[LAK on r2SCAN geometries] amorphous InGaZnO4, O atom (bonded to 1 In, 1 Ga and 1 Zn; 3.18 Å from the defect) at an O vacancy (charge 0; the missing O was bonded to 2 Ga and 1 Zn; nearest metals Ga at 1.6 Å, Zn at 1.6 Å, Ga at 1.7 Å, Zn at 3.1 Å and In at 3.3 Å) (remark: such values missed their lab check; a learned potential made the glass): ¹⁷O QCC (C_Q) = 5.20 MHz